Y5SnSe4 in I4/m, (100) surface, 4.6 Å film by HISS (remark: doubtful) => work function Φ 2.82 eV
tetragonal CeSF (cerium fluorosulfide) in No. 129 by PBEsol => lattice parameter a 3.886 Å, unit-cell parameter c 6.899 Å [measured: a = 4.01 Å (PbFCl type, X-ray powder diffraction)]
Li6AsSb in P-6m2, neutral Li vacancy (next to 3 Sb), 24-atom cell, from the pure elements by SevenNet-l3i5 (machine-learned potential) => E_f 1.12 eV
MoIr3 in P63/mmc, (0001) surface, 8.7 Å film by optB88-vdW (remark: doubtful: it includes the strain energy of another functional's geometry) => γ_surf 3.00 J/m2
monoclinic CaLa2Ru in No. 12, (100) surface, 6.3 Å thick film by rev-vdW-DF2 (remark: doubtful: it includes the strain energy of another functional's geometry) => γ_surf 0.52 J/m2
triclinic CdHg2S2Se4Zn3 in No. 1 by PET-OMat-S+D3(BJ) (machine-learned potential) => atomic volume 24.5 Å^3/atom
monoclinic Hf2O11Sr4Ti2 in No. 6 by r2SCAN+D3(BJ)-ATM => calculated E_gap 0.00 eV
monoclinic Hf4MgS8 in No. 12, neutral Mg_Hf defect (site 1 of 2), 26-atom supercell, referenced to the pure elements by r2SCAN => E_f 0.59 eV
trigonal CsF6HgNa in No. 149, (11-20) surface, 11.8 Å thick film by HSE06 (remark: doubtful: this k-mesh is coarse for a metal) => E_vac − E_VBM 8.21 eV
CdZn3S4 in R3m, neutral S vacancy (site 1 of 4), 32-atom cell, from the pure elements by r2SCAN => E_f 4.14 eV
tetragonal IrSi2TiY2 in No. 115 by r2SCAN => atomic volume 19.4 Å^3/atom
rhombohedral SSc2Se in No. 160, neutral V_Sc defect (site 2 of 2), 52-site supercell by PBEsol (remark: doubtful: the average over energy may be far from the value at the Fermi level itself, and can even change the other way) => DOS near EF (about ±0.4 eV) 0.335 states/eV per atom